[DFT-r2SCAN] amorphous In-Zn oxide (In:Zn = 1:5), O atom (bonded to 4 Zn; 3.83 Å from the defect) at interstitial H (charge -1; as a hydroxyl; nearest metals Zn at 2.4 Å, Zn at 2.4 Å, Zn at 2.5 Å, Zn at 2.6 Å and Zn at 2.6 Å) (remark: not checked against measurements; a learned potential made the glass; it may ionize in a larger cell; metals trap two of the electrons, and in HSE06 such forms are almost never as stable as charge +1; includes a lasting rearrangement of the glass; without the cell's charged background, about 0.2 eV higher per unit of positive charge; with the core hole its sign may differ): initial-state O 1s core-level shift (CLS) from the mean O binding energy in the defect-free film = 0.12 eV, initial-state O 1s core-level binding energy shift relative to the same atom in the defect-free structure = 0.09 eV
[DFT-r2SCAN] a-InGaZnO (In:Ga:Zn = 3:1:1), O atom (bonded to 2 In, 1 Ga and 1 Zn; 2.62 Å from the defect) at an O vacancy holding two H (charge +2; as one H on metal and a hydroxyl; the missing O was bonded to 1 In and 2 Ga; nearest metals Ga at 1.9 Å, Ga at 2.2 Å, In at 2.8 Å, In at 3.4 Å and In at 3.5 Å) (remark: not checked against measurements; a learned potential made the glass; without the cell's charged background, about 0.2 eV higher per unit of positive charge; with the core hole its sign may differ): initial-state O 1s core-level shift (CLS) from the mean O binding energy in the defect-free film = -0.54 eV, initial-state O 1s core-level binding energy shift relative to the same atom in the defect-free structure = -0.16 eV
[DFT-r2SCAN] amorphous gallium-zinc oxide (1:2 Ga:Zn), O atom (bonded to 1 Ga and 2 Zn; 3.07 Å from the defect) at interstitial H (charge -1; as H on metal; nearest metals Zn at 1.7 Å, Zn at 1.8 Å, Zn at 2.7 Å, Zn at 3.0 Å and Zn at 3.3 Å) (remark: not checked against measurements; a learned potential made the glass; usually not the lowest form at this charge; includes a lasting rearrangement of the glass; without the cell's charged background, about 0.2 eV higher per unit of positive charge; with the core hole its sign may differ): initial-state O 1s core-level shift (CLS) from the mean O binding energy in the defect-free film = -0.26 eV, initial-state O 1s core-level binding energy shift relative to the same atom in the defect-free structure = 0.03 eV
[DFT-r2SCAN] am-InGaZnO₄, O atom (bonded to 2 In and 2 Zn; 3.99 Å from the defect) at an O vacancy with one H 2.6 Å away (charge -1; as H on metal; the missing O was bonded to 1 In, 1 Ga and 1 Zn; the metals nearest to the vacant site are In at 1.5 Å, Ga at 1.6 Å, Ga at 2.6 Å, Ga at 3.5 Å and Ga at 3.6 Å) (remark: not checked against measurements; a learned potential made the glass; the structure isn't a minimum in HSE06; metals trap two of the electrons, and in HSE06 such forms are almost never as stable as charge +1; without the cell's charged background, about 0.2 eV higher per unit of positive charge; with the core hole its sign may differ): initial-state O 1s core-level shift (CLS) from the mean O binding energy in the defect-free film = 0.11 eV, initial-state O 1s core-level binding energy shift relative to the same atom in the defect-free structure = -0.39 eV
[DFT-r2SCAN] a-InGaZnO (In:Ga:Zn = 3:2:1), O atom (bonded to 2 In, 1 Ga and 1 Zn; to 1 In, 2 Ga and 1 Zn without the defect; 2.05 Å from the defect) at an O vacancy with one H 6.8 Å away (charge +1; as H on metal; the missing O was bonded to 2 In, 1 Ga and 1 Zn; the metals nearest to the vacant site are Zn at 1.9 Å, In at 1.9 Å, Ga at 2.3 Å, In at 2.5 Å and In at 3.4 Å) (remark: not checked against measurements; a learned potential made the glass; includes a lasting rearrangement of the glass; without the cell's charged background, about 0.2 eV higher per unit of positive charge; with the core hole its sign may differ): initial-state O 1s core-level shift (CLS) from the mean O binding energy in the defect-free film = -0.19 eV, initial-state O 1s core-level binding energy shift relative to the same atom in the defect-free structure = -0.17 eV
[DFT-r2SCAN] amorphous Ga-Zn oxide (Ga:Zn = 1:5), O atom (bonded to 1 Ga and 2 Zn; 2.78 Å from the defect) at interstitial H (charge -1; as H on metal; nearest metals Zn at 1.7 Å, Zn at 1.7 Å, Ga at 2.9 Å, Zn at 3.2 Å and Zn at 3.2 Å) (remark: not checked against measurements; a learned potential made the glass; usually not the lowest form at this charge; without the cell's charged background, about 0.2 eV higher per unit of positive charge; with the core hole its sign may differ): initial-state O 1s core-level shift (CLS) from the mean O binding energy in the defect-free film = -0.71 eV, initial-state O 1s core-level binding energy shift relative to the same atom in the defect-free structure = -0.52 eV
[DFT-r2SCAN] a-InGaZnO (In:Ga:Zn = 2:3:1), O atom (bonded to 1 In and 2 Ga; 3.21 Å from the defect) at an O vacancy (charge +2; the missing O was bonded to 2 Ga and 1 Zn; nearest metals Ga at 2.0 Å, Zn at 2.1 Å, Zn at 2.7 Å, Ga at 3.2 Å and Ga at 3.2 Å) (remark: not checked against measurements; a learned potential made the glass; includes a lasting rearrangement of the glass; without the cell's charged background, about 0.2 eV higher per unit of positive charge; with the core hole its sign may differ): initial-state O 1s core-level shift (CLS) from the mean O binding energy in the defect-free film = 0.44 eV, initial-state O 1s core-level binding energy shift relative to the same atom in the defect-free structure = 0.24 eV
[DFT-r2SCAN] amorphous In-Ga oxide (In:Ga = 3:1), O atom (bonded to 4 In; 3.24 Å from the defect) at interstitial H (charge -1; as H on metal; nearest metals In at 1.8 Å, In at 2.0 Å, Ga at 2.9 Å, In at 3.1 Å and In at 3.3 Å) (remark: not checked against measurements; a learned potential made the glass; usually not the lowest form at this charge; without the cell's charged background, about 0.2 eV higher per unit of positive charge; with the core hole its sign may differ): initial-state O 1s core-level shift (CLS) from the mean O binding energy in the defect-free film = 0.00 eV, initial-state O 1s core-level binding energy shift relative to the same atom in the defect-free structure = 0.30 eV
[DFT-r2SCAN] amorphous indium-gallium oxide (1:1 In:Ga), O atom (bonded to 3 In and 1 Ga; 2.85 Å from the defect) at an O vacancy holding one H (charge -1; as H on metal; the missing O was bonded to 2 In and 2 Ga; nearest metals Ga at 2.3 Å, In at 2.3 Å, Ga at 2.5 Å, In at 2.7 Å and Ga at 2.8 Å) (remark: not checked against measurements; a learned potential made the glass; it may ionize in a larger cell; metals trap two of the electrons, and in HSE06 such forms are almost never as stable as charge +1; without the cell's charged background, about 0.2 eV higher per unit of positive charge; with the core hole its sign may differ): initial-state O 1s core-level shift (CLS) from the mean O binding energy in the defect-free film = -0.07 eV, initial-state O 1s core-level binding energy shift relative to the same atom in the defect-free structure = -0.26 eV
[DFT-r2SCAN] amorphous indium-gallium oxide (1:5 In:Ga), O atom (bonded to 3 Ga; 3.05 Å from the defect) at an O vacancy holding one H (charge +1; as H on metal; the missing O was bonded to 1 In and 2 Ga; nearest metals Ga at 1.7 Å, In at 2.1 Å, Ga at 2.3 Å, Ga at 3.2 Å and Ga at 3.4 Å) (remark: not checked against measurements; a learned potential made the glass; without the cell's charged background, about 0.2 eV higher per unit of positive charge; with the core hole its sign may differ): initial-state O 1s core-level shift (CLS) from the mean O binding energy in the defect-free film = 0.47 eV, initial-state O 1s core-level binding energy shift relative to the same atom in the defect-free structure = 0.31 eV
[DFT-r2SCAN] a-InGaZnO (In:Ga:Zn = 2:1:1), O atom (bonded to 2 In and 1 Zn; 3.65 Å from the defect) at an O vacancy holding one H (charge -1; as H on metal; the missing O was bonded to 3 In and 1 Zn; nearest metals Zn at 1.7 Å, In at 1.9 Å, In at 2.0 Å, In at 2.4 Å and Ga at 3.7 Å) (remark: not checked against measurements; a learned potential made the glass; it may ionize in a larger cell; metals trap two of the electrons, and in HSE06 such forms are almost never as stable as charge +1; without the cell's charged background, about 0.2 eV higher per unit of positive charge; with the core hole its sign may differ): initial-state O 1s core-level shift (CLS) from the mean O binding energy in the defect-free film = -0.20 eV, initial-state O 1s core-level binding energy shift relative to the same atom in the defect-free structure = 0.14 eV
[DFT-r2SCAN] am-In₂O₃, O atom (neighbours In at 2.09 Å (which has 5 O), In at 2.15 Å (5 O), In at 2.19 Å (5 O), In at 2.31 Å (6 O)), melt-quench model no. 7, without defects (remark: not checked against measurements; a learned potential made the glass): initial-state O 1s core-level shift (CLS) from the mean O binding energy in the defect-free film = 0.08 eV
[DFT-r2SCAN] amorphous indium-gallium oxide (1:2 In:Ga), O atom (bonded to 2 In and 2 Ga; to 2 In and 1 Ga without the defect; 2.38 Å from the defect) at an O vacancy holding one H (charge -1; as H on metal; the missing O was bonded to 1 In and 2 Ga; nearest metals Ga at 1.5 Å, In at 1.6 Å, Ga at 2.3 Å, Ga at 3.3 Å and In at 3.4 Å) (remark: not checked against measurements; a learned potential made the glass; metals trap two of the electrons, and in HSE06 such forms are almost never as stable as charge +1; without the cell's charged background, about 0.2 eV higher per unit of positive charge; with the core hole its sign may differ): initial-state O 1s core-level shift (CLS) from the mean O binding energy in the defect-free film = 0.11 eV, initial-state O 1s core-level binding energy shift relative to the same atom in the defect-free structure = 0.05 eV
[DFT-r2SCAN] amorphous Ga2O3, O atom (bonded to 3 Ga; 2.96 Å from the defect) at an O vacancy with one H 3.0 Å away (charge -1; as H on metal; the missing O was bonded to 3 Ga; the metals nearest to the vacant site are Ga at 1.5 Å, Ga at 1.8 Å, Ga at 2.3 Å, Ga at 3.2 Å and Ga at 3.5 Å) (remark: not checked against measurements; a learned potential made the glass; metals trap two of the electrons; without the cell's charged background, about 0.2 eV higher per unit of positive charge; with the core hole its sign may differ): initial-state O 1s core-level shift (CLS) from the mean O binding energy in the defect-free film = 0.02 eV, initial-state O 1s core-level binding energy shift relative to the same atom in the defect-free structure = -0.32 eV
[DFT-r2SCAN] amorphous indium-gallium oxide (2:1 In:Ga), O atom (bonded to 4 In; 2.82 Å from the defect) at an O vacancy holding one H (charge -1; as H on metal; the missing O was bonded to 2 In and 2 Ga; nearest metals In at 1.9 Å, Ga at 1.9 Å, Ga at 2.1 Å, In at 2.6 Å and Ga at 3.5 Å) (remark: not checked against measurements; a learned potential made the glass; metals trap two of the electrons, and in HSE06 such forms are almost never as stable as charge +1; without the cell's charged background, about 0.2 eV higher per unit of positive charge; with the core hole its sign may differ): initial-state O 1s core-level shift (CLS) from the mean O binding energy in the defect-free film = 0.00 eV, initial-state O 1s core-level binding energy shift relative to the same atom in the defect-free structure = -0.34 eV
[DFT-r2SCAN] amorphous indium-zinc oxide (1:3 In:Zn), O atom (bonded to 4 Zn; 3.72 Å from the defect) at interstitial H (charge +1; as a hydroxyl; nearest metals Zn at 2.3 Å, Zn at 2.4 Å, Zn at 2.5 Å, Zn at 2.8 Å and In at 3.3 Å) (remark: not checked against measurements; a learned potential made the glass; includes a lasting rearrangement of the glass; without the cell's charged background, about 0.2 eV higher per unit of positive charge; with the core hole its sign may differ): initial-state O 1s core-level shift (CLS) from the mean O binding energy in the defect-free film = 0.08 eV, initial-state O 1s core-level binding energy shift relative to the same atom in the defect-free structure = 0.07 eV